[r²SCAN] As2 Cu2 Hf2 Pb1 Si1 (P-4m2, no. 115): elastic stiffness constant C33 = 174.2 GPa, elastic stiffness constant C44 = 57.02 GPa, Voigt-Reuss-Hill Poisson ratio ν_VRH = 0.274, longitudinal sound velocity v_l (polycrystalline) = 4.459 km/s, transverse sound velocity v_t of the polycrystalline aggregate = 2.488 km/s, Θ_D (elastic) = 318.7 K
[M06-SX] Cs1 Nb1 O4 Rb2 (I-42m, no. 121), under +3% shear between [001] and [100]: calculated smallest direct gap = 5.030 eV